DFT results

According to r2SCAN meta-GGA, a neutral vacant zinc site (Va$_\text{Zn}$) in MgZnSe$_{2}$ [R-3m] (28-atom cell, μ$_{i}$ = μ$_{i}$(pure element)) has an E$_{form}$ of 2.54 eV.
At the PET-OMat-S (machine-learned potential) level, a neutral silicon-on-tantalum antisite (Si$_\text{Ta}$) in Ta$_{2}$NbSi$_{6}$ [C222] (36-atom cell, μ$_{i}$ = μ$_{i}$(pure element)) shows an E$_{form}$ of 4.38 eV.
According to PET-OMat-S (machine-learned potential), a neutral aluminum-on-indium antisite (Al$_\text{In}$) in In$_{2}$GaAlSb$_{4}$ [Pmm2] (32-atom cell, μ$_{i}$ = μ$_{i}$(pure element)) has an E$_{form}$ of -0.06 eV.
At the r2SCAN meta-GGA level, a neutral vacant oxygen site (Va$_\text{O}$) (next to 1 Ge and 2 Sn) in SnGeO$_{4}$ [Cmmm] (24-atom cell, μ$_{i}$ = μ$_{i}$(pure element)) (remark: doubtful: it includes the strain energy of another functional's geometry) shows an E$_{form}$ of 4.33 eV.
At the DFT-LDA level, the neutral lead self-interstitial (Pb$_\text{i}$) in Pb$_{2}$SSe [R-3m] (28-atom cell, μ$_{i}$ = μ$_{i}$(pure element)) shows an E$_{form}$ of 2.86 eV.
According to r2SCAN+rVV10, a neutral vacant hafnium site (Va$_\text{Hf}$) in cubic Laves phase HfW$_{2}$ (supercell of 24 atoms, under tungsten-rich conditions) (remark: doubtful: it includes the strain energy of another functional's geometry) has an E$_{form}$ of 6.51 eV.
At the vdW-DF-cx level, a neutral tin-on-germanium antisite (Sn$_\text{Ge}$) in SnGe [P6$_{3}$mc] (supercell of 36 atoms, under germanium-rich conditions) (remark: doubtful: it includes the strain energy of another functional's geometry) shows an E$_{form}$ of 0.15 eV.
At the DFT-LDA level, a neutral vacant oxygen site (Va$_\text{O}$) (next to 2 Cu) in Sn$_{3}$CuO$_{4}$ [P4mm] (32-atom cell, μ$_{i}$ = μ$_{i}$(pure element)) (remark: doubtful: it includes the strain energy of another functional's geometry) shows an E$_{form}$ of 3.18 eV.
According to GGA-PBE, a neutral silicon-on-carbon antisite (Si$_\text{C}$) in Si$_{7}$C [P-43m] (supercell of 32 atoms, under silicon-rich conditions) has an E$_{form}$ of -0.09 eV.
At the PBE+D3(BJ) level, a neutral vacant selenium site (Va$_\text{Se}$) (3-fold site) in BiSbSeTe$_{2}$ [P1] (30-atom cell, μ$_{i}$ = μ$_{i}$(pure element)) shows an E$_{form}$ of 1.76 eV.
According to MACE-MPA-0+D3(BJ) (machine-learned potential), a neutral Te-on-Hg antisite in HgZn2SeTe2 [P3m1] (24-atom cell, from the pure elements) has an E$_{form}$ of 1.44 eV.
At the GGA-PBEsol level, neutral antisite molybdenum on the tantalum sublattice (site 1 of 2) in monoclinic tantalum tungsten molybdenum phosphide Ta2WMoP4 [Cm] (relative to the pure elements, supercell of 24 atoms) shows an E$_{form}$ of 0.56 eV.
At the SevenNet-l3i5 (machine-learned potential) level, a neutral As vacancy (next to 1 Al and 3 B) in BAl3P2As2 [P3m1] (32-atom cell, from the pure elements) shows an E$_{form}$ of 1.11 eV.
According to GGA-PBE, a neutral vacant zirconium site (Va$_\text{Zr}$) in HfZrTiN$_{3}$ [P3m1] (24-atom cell, μ$_{i}$ = μ$_{i}$(pure element)) has an E$_{form}$ of 2.48 eV.
According to rev-vdW-DF2, a neutral N interstitial in NbS2 [P63/mmc] (24-atom cell, Nb-rich) (remark: doubtful: it includes the strain energy of another functional's geometry) has an E$_{form}$ of 1.55 eV.
According to r2SCAN meta-GGA, the neutral gallium self-interstitial (Ga$_\text{i}$) in In$_{3}$GaTe$_{2}$Se$_{2}$ [P3m1] (32-atom cell, μ$_{i}$ = μ$_{i}$(pure element)) (remark: doubtful: it includes the strain energy of another functional's geometry) has an E$_{form}$ of 1.56 eV.
According to GGA-PBEsol, a neutral vacant oxygen site (Va$_\text{O}$) in scandium orthoaluminate [R-3] (40-atom cell, μ$_{i}$ = μ$_{i}$(pure element)) (remark: doubtful: it includes the strain energy of another functional's geometry) has an E$_{form}$ of 6.74 eV.
According to PET-OMat-S (machine-learned potential), a neutral vacant indium site (Va$_\text{In}$) (next to 3 P and 1 Sb) in In$_{2}$PSb [P3m1] (36-atom cell, μ$_{i}$ = μ$_{i}$(pure element)) has an E$_{form}$ of 2.64 eV.
According to GGA-PBE, a neutral vacant sodium site (Va$_\text{Na}$) (11-fold site) in Na$_{3}$BN$_{2}$ [P2$_{1}$/c] (24-atom cell, μ$_{i}$ = μ$_{i}$(pure element)) has an E$_{form}$ of 1.92 eV.
At the GGA-PBEsol level, a neutral vacant sulfur site (Va$_\text{S}$) (next to 3 Co and 1 Nb) in NbCo$_{2}$SbS$_{2}$ [Pmn2$_{1}$] (24-atom cell, μ$_{i}$ = μ$_{i}$(pure element)) shows an E$_{form}$ of 2.74 eV.
At the GGA-PBE level, a neutral platinum-on-silicon antisite (Pt$_\text{Si}$) in tetragonal diplatinum silicide (supercell of 24 atoms, under platinum-rich conditions) (remark: doubtful: it includes the strain energy of another functional's geometry) shows an E$_{form}$ of 1.96 eV.
According to GGA-PBEsol, a neutral vacant titanium site (Va$_\text{Ti}$) in TiNb$_{2}$Mo$_{4}$ [Cm] (28-atom cell, μ$_{i}$ = μ$_{i}$(pure element)) has an E$_{form}$ of 3.07 eV.
According to PET-OMat-S (machine-learned potential), a neutral lithium interstitial (Li$_\text{i}$) in CuAu-type InGaAs$_{2}$ (32-atom cell, μ$_{i}$ = μ$_{i}$(pure element)) has an E$_{form}$ of -0.52 eV.
At the GGA-PBEsol level, a neutral Sb vacancy in In2Al2As3Sb [R3m] (32-atom cell, from the pure elements) shows an E$_{form}$ of 1.45 eV.